Calculated properties

[PBE0@PBE] Ga2SeS (R3m), isolated sheet, 2-layer-thick film (remark: doubtful): ionization potential = 6.20 eV